Calculated properties

inverse spinel Mg$_2$TiO$_4$ [Imma] ((010) in-plane biaxial strain of -1.5%) was studied in MACE-MPA-0 (machine-learned potential), where its volume equals 10.8 Å^3/atom.

Zr3Mo13 [Amm2] was studied in DFT-r2SCAN, where its volume equals 16.6 Å^3/atom.

C$_8$H$_8$Sb$_2$Se$_2$ [C2/c] (at 3 GPa) was studied in rVV10, where its volume equals 12.0 Å^3/atom.

Within PET-OMat-S (machine-learned potential), Ir6LiAl5 [Cmmm] is found to have a volume of 13.4 Å^3/atom.

Within HSE06+D3, CBrN [R3m] is found to have a volume of 23.9 Å^3/atom.

Within DFT (LDA), LiHfIrSi [F-43m] is found to have a volume of 13.9 Å^3/atom.

Ge$_3$S$_2$Te$_4$ [P3m1] was studied in r2SCAN+rVV10, where its volume equals 25.4 Å^3/atom.

TiGe [P4/mmm] was studied in SCAN, where its volume equals 15.5 Å^3/atom.